Simulation summary

Calculations on W(NtBu)2(NMe2)2 adsorbed on bare Ti(0001) (coverage 0.64 per nm², intact) with r2SCAN+rVV10 (remark: partly dissociated, with a bond stretched by over 18%; the slab's magnetism is unchecked; the slab's magnetism is probably much exaggerated; at best metastable, as a reacted form is lower in r2SCAN+rVV10; some Bader basins are ill defined) yield a net Bader charge on the adsorbate of -3.22 e.